Simulation summary

copper dialuminide [No. 140], free-standing (100) slab, 1.1 nm thick,, 11-atomic-layer slab with two Al-terminated surfaces, each cleaved 1.09 Å above the underlying Al layer, top side carrying an ordered F adlayer of 3.5 × 10¹⁴ atoms/cm²
functional: PBEsol on rescaled r²SCAN geometries
remark: partly reconstructed from the ideal cut
DOS at EF per conductor atom: 0.352 states/(eV atom)

moly disilicide [No. 139], free-standing (101) slab, 1.19 nm thick,, 12 atomic layers, Si termination top and bottom, bulk-truncated d12(Si–Mo) = 0.99 Å, ordered Cl adatoms (7.4 nm⁻²) on the top face only
functional: RPBE on rescaled r²SCAN geometries
DOS at EF per conductor atom: 0.252 states/(eV atom)

wolfram [No. 229], Ag randomly substituted for W, 12.0 defects per 100 lattice sites
functional: LDA on PBEsol geometries
Fermi-level DOS per atom: 0.55 states/(eV atom)

zirconium disilicide [No. 63], free-standing (001) slab, 1.83 nm thick,, 10-layer slab
functional: PBEsol + non-self-consistent spin-orbit coupling on rescaled r²SCAN geometries
Fermi-level DOS per atom: 0.288 states/(eV atom)

dimolybdenum nitride [No. 141], unsupported Ø 0.48 nm nanowire with [110] axial orientation, made, 9-atom Mo₆N₃ repeat unit
functional: PBEsol + non-self-consistent spin-orbit coupling on rescaled r²SCAN geometries
remark: partly reconstructed from the ideal cut; functionals differ widely on its moments
Fermi-level DOS per atom: 0.332 states/(eV atom)

HfAl₃ [No. 139], free-standing (112) slab, 1.41 nm thick,, D0₂₂ structure, 6 atomic layers
functional: PBEsol + non-self-consistent spin-orbit coupling on rescaled r²SCAN geometries
Fermi-level DOS per atom: 0.436 states/(eV atom)

nickel monoaluminide [No. 221], free-standing (100) slab, 0.72 nm thick,, 5 atomic layers, symmetric Al termination
functional: DFT (r2SCAN)
remark: magnetic here, unlike the bulk, perhaps spuriously; another spin state competes
Fermi-level DOS per atom: 0.467 states/(eV atom)

Au [Fm-3m], free-standing 5 nm thick (111) film, 21 atomic layers
functional: PBEsol on rescaled r²SCAN geometries
Fermi-level DOS per atom: 0.287 states/(eV atom)

zirconium trialuminide [No. 139], free-standing (001) slab, 5.38 nm thick,, D0_23 structure, 37-layer slab, both surfaces Al-terminated, cut plane 2.14 Å above the next mixed Al/Zr layer
functional: PBEsol on rescaled r²SCAN geometries
Fermi-level DOS per atom: 0.318 states/(eV atom)

tungsten monocarbide [No. 187], free-standing (112̄0) slab, 3.06 nm thick,, 21-layer slab
functional: PBEsol on rescaled r²SCAN geometries
remark: functionals differ widely on its moments
Fermi-level DOS per atom: 0.215 states/(eV atom)

niobium monoarsenide [No. 109], free-standing (112) slab, 1.13 nm thick,, thickness: 10 atomic layers, termination: asymmetric (Nb on top), adsorbate: O (ordered, top side only), coverage: 3.2 atoms/nm²
functional: PBEsol on rescaled r²SCAN geometries
remark: functionals differ widely on its moments
DOS at EF per conductor atom: 0.493 states/(eV atom)

Ni₃₆Al₂₄C₄₀ (amorphous), formed by rapid cooling of the melt
functional: DFT (PBEsol)
remark: some light atoms bonded to each other; not fully relaxed; a learned potential made the glass
DOS(EF): 0.31 states/(eV atom)

aluminium [No. 225], I randomly substituted for Al, 2.9 defects per 100 lattice sites
functional: LDA on PBEsol geometries
remark: many defects may have changed form on relaxing; a cell changed shape, which a film might not allow
Fermi-level DOS per atom: 0.43 states/(eV atom)

IrAl₃ [No. 194], unsupported Ø 0.46 nm nanowire with [101̄0] axial orientation, made, 8-atom Al₆Ir₂ repeat unit
functional: DFT (r2SCAN)
remark: partly reconstructed from the ideal cut; magnetic here, unlike the bulk, perhaps spuriously
Fermi-level DOS per atom: 0.216 states/(eV atom)

niobium metal [No. 229], free-standing (111) slab, 1.82 nm thick,, 19-layer slab
functional: PBEsol on rescaled r²SCAN geometries
remark: functionals differ widely on its moments
Fermi-level DOS per atom: 1.37 states/(eV atom)

Mo [Im-3m], randomly placed Mg atoms on Mo sites, 3.0 per 100 lattice sites
functional: LDA on PBEsol geometries
Fermi-level DOS per atom: 0.54 states/(eV atom)